Simulation summary

According to r2SCAN, Sc2RbB2O2 in P-6m2 has a volume of 12.6 Å³/atom.